DFT results

crystal & case & functional & remark & result \\
\hline
β-Si3N4(0001) with 6.0 NH2/nm² and 6.0 NH/nm² & band of the Si-N stretch of NH2 bonded to Si (mixed with the motion of the slab's own bonds; 2 modes per cell) at the reacting site before the step N-H* + SiMe2(NMe2)2 → N-SiMe2(NMe2)* + HNMe2, A_cell = 1.5 nm² & DFT (PBEsol) & - & mean bond distance of the stretching bonds 1.732 Å \\
dimerized Ge(100)-(2×1) slab with one Ge–SH and one Ge–H bond per dimer (all Ge–SH on the same side of the row) & band of the Ge-H stretch of GeH bonded to three Ge (4 modes per cell), A_cell = 1.3 nm² & DFT (PBEsol) & - & mean bond distance of the stretching bonds 1.547 Å \\
hydroxylated α-Al2O3(0001) surface with 15.3 bridging OH groups per nm² & band of the C-C stretch of CH bonded to two C and Hf (mixed with the bend of CH bonded to two C and Hf; the highest in wavenumber of 4 such; one mode per cell) at the reacting site after the step O-H* + Hf(MeCp)2Me(OMe) → O-Hf(MeCp)2(OMe)* + CH4, A_cell = 1.4 nm² & r²SCAN+rVV10 & the product may have lower forms & mean bond distance of the stretching bonds 1.413 Å; bond-parallel Cartesian force constant k∥ between the two bonded atoms 29.2 eV/Å²; weight of the assigned motion in the band 39 % \\
H-terminated Si(001)-(2×1) & band of the Ge-H stretch of GeH2 bonded to two Si (the higher in wavenumber of 2 such; one mode per cell) at the reacting site before the step H* + H* → H2(g) (with one atom from each of two neighbouring top atoms that aren't dimerised (SiH-H and GeH-H); each site atom also has an outer H), A_cell = 2.4 nm² & r²SCAN+rVV10 & - & mean bond distance of the stretching bonds 1.530 Å; bond-parallel Cartesian force constant k∥ between the two bonded atoms 15.6 eV/Å² \\
amorphous SiO2 with a surface OH density of 4.1 nm⁻² & band of the Si-O stretch of OH bonded to Si (mixed with the motion of the slab's own bonds; the lower in wavenumber of 2 such; one mode per cell) at the reacting site before the step O-H* + O-SiH3* → (O)2SiH2* + H2 (earlier: SiH3(NiPr2) binds at O-H and loses NiPr2 as HNiPr2), A_cell = 1.5 nm² & rev-vdW-DF2 & one small patch, and a learned potential made the glass & mean bond distance of the stretching bonds 1.642 Å \\
bare ruthenium (0001) substrate & band of the C-H stretch of CH3 bonded to Ru and Si (the 3rd highest in wavenumber of 3 such; one mode per cell) at the reacting site before the step Cl* + SiMe3* → SiMe3Cl (earlier: SiMe3Cl dissociates at its bond to Cl), A_cell = 1.0 nm² & DFT (PBEsol) & - & mean bond distance of the stretching bonds 1.157 Å \\
hydroxylated β-Ga2O3(010) bearing 5.8 terminal OH and 5.8 μ-OH per nm² & band of the Ga-O stretch of OH bonded to Ga (the 3rd highest in wavenumber of 3 such; 2 modes per cell), A_cell = 1.4 nm² & DFT (PBEsol) & - & mean bond distance of the stretching bonds 1.927 Å \\
AlN(10-10) surface with each top-layer Al capped by one NH2 and each top-layer N by one H & band of the symmetric N-H stretch of weakly hydrogen-bonded NH2 bonded to Al (6 modes per cell), A_cell = 0.9 nm² & r²SCAN+rVV10 & - & mean bond distance of the stretching bonds 1.016 Å; bond-parallel Cartesian force constant k∥ between the two bonded atoms 40.3 eV/Å²; hydrogen-bonded H···N separation 2.23 Å \\
hydroxylated (-111)-oriented monoclinic HfO2 surface with 2.3 × 10¹⁴ terminal and 2.3 × 10¹⁴ bridging OH per cm² & band of the Hf-O stretch of OH bonded to Hf (one mode per cell) at the reacting site before the step O-H* + Hf(OMe)4 → O-Hf(OMe)3* + MeOH, A_cell = 1.3 nm² & rev-vdW-DF2 & - & mean bond distance of the stretching bonds 2.050 Å \\